Calculations on the Be–Ti complex (Be_Al–Ti_Al) in aluminum nitride AlN (charge +1, spin 1/2, about Cs symmetry, nucleus: N with 3 Al at 1.89 Å, with the most spin) with PBEsol on HSE06 geometries yield an isotropic ¹⁴N hyperfine coupling a of 15.2 MHz, an axial ¹⁴N hyperfine coupling b (A∥ = a + 2b) of 28.0 MHz, a quadrupole coupling eQVzz/h of ¹⁴N of 4.64 MHz and a net spin on the atom (in its Voronoi cell) of 0.610 electrons.